HLiS4Sc2 (space group Pm) by hybrid DFT (HSE06) → computed bandgap 2.58 eV